We ran r2SCAN, with a core hole on Sc3Ir2 (P-3m1) (element: Sc) and found that its mean Sc 2p3/2 binding energy with a core hole is 398.48 eV and its range of the Sc 2p3/2 binding energies over the sites is 0.02 eV.